{"compound": "thermal ALD of Ir on Ir(111) using sequential pulses of Ir(hfac)(CO)2, NH3 and H2", "system": "doses: 10 Pa for 2 s then 100 Pa for 10 s then 100 Pa for 10 s, with 5 s purges, hfac: hexafluoroacetylacetonate", "method": "a mean-field microkinetic model on r2SCAN+rVV10//rev-vdW-DF2 (worse than guessing on published processes)", "remark": "this model missed its lab check; the model has no sink for the precursor's carbon, so any that stays limits growth", "lower limit of the ALD temperature window (scanned from 50 to 400 °C) [°C]": 175}
{"compound": "thermal, non-plasma ALD of ruthenium films on Ru(10-11) from the amidinate Ru(Me-amd)2(CO)2, O3 and H2 in sequence", "system": "doses: 10 Pa for 2 s then 100 Pa for 10 s then 100 Pa for 10 s, with 5 s purges, Me-amd: N,N'-dimethylacetamidinate", "method": "a mean-field microkinetic model on optB88-vdW//rev-vdW-DF2 (worse than guessing on published processes)", "remark": "this model missed its lab check; the precursor already loosens a ligand as it lands; the model has no sink for the precursor's carbon, so any that stays limits growth; saturation is unsure, as dense layers rebuild the surface", "lower limit of the ALD temperature window (scanned from 50 to 400 °C) [°C]": 100}
{"compound": "thermal ALD of MoSi2 on Mo/Si-terminated tetragonal MoSi2(110) from MoBr4, then SiH2I2", "system": "doses: 10 Pa for 2 s then 100 Pa for 10 s, with 5 s purges", "method": "a mean-field microkinetic model on r2SCAN+rVV10//rev-vdW-DF2 (worse than guessing on published processes)", "remark": "this model missed its lab check; growth from the precursor alone may be false; some by-products' volatility is assumed", "lower limit of the ALD temperature window (scanned from 50 to 400 °C) [°C]": 300}